Simulation summary

| formula | theory | remark | activation energy for adatom exchange with a surface atom [eV] |
|---|---|---|---|
| single Mo adatom on Bi-substituted Ta(110) (Bi in 1/4 of the top layer) | RPBE | not checked against measurements; a lower route may have been missed; the adatom is metastable, as it's lower once it enters or rearranges the surface; it may sink or react before it hops; the adatom is partly embedded, or the surface buckles under it; the added element's arrangement is assumed | 0.212 |